Task: estimate the DFT (PBE) result for Ca3Cu2O4Cl2 (I4/mmm) (+0.5% biaxial strain in the (001) plane) (remark: doubtful).
Answer: mean density of states in a window of roughly ±0.4 eV centred on EF 0.151 states/eV per atom

Q: What does MACE-MPA-0 (machine-learned potential) give for intermetallic MoPb2 (P6_422) (-0.75% uniaxial strain along [1-100])?
A: The atomic volume is 22.5 Å³/atom.

Task: estimate the DFT (PBE) result for Co3NiCu3Hg (P-6m2) (on the lattice of Co3NiCu3Zn).
Answer: net magnetic moment μ 0.60 μB per atom

Task: estimate the optB88-vdW result for ordered W0.5Mo0.5Se2 (P-6m2).
Answer: atomic volume 21.4 Å³/atom

Q: What does PET-OMat-S (machine-learned potential) give for Zr3NbC4 (zirconium niobium carbide) (R-3m) (-1% biaxial strain in the (0001) plane)?
A: The ΔE vs. the undeformed cell is 3.843 meV/atom and the average in-plane stress (σxx + σyy)/2 (tensile > 0) is -4.948 GPa.

Q: What does PET-OMat-S (machine-learned potential) give for AlBN2 (R3m) (-2% biaxial strain in the (0001) plane) (remark: without LO-TO splitting)?
A: The top zone-centre optical mode is 1005 cm^-1.

Task: estimate the DFT (PBE) result for In2Sc3Al3N8 (indium scandium aluminum nitride) (Pm).
Answer: conduction-band effective mass 0.29 mₑ

Task: estimate the DFT (PBEsol) result for intermetallic TiNbCo4 (Pmma).
Answer: mean density of states in a window of roughly ±0.4 eV centred on EF 1.433 states/eV per atom, spin polarization around the Fermi energy -10.51 % and max. atomic spin moment ms 0.403 μB